crystal; space group; method; remark; formation energy [eV per atom]
PbReS2Se2; P3m1; LDA; doubtful: it includes the strain energy of another functional's geometry; -0.01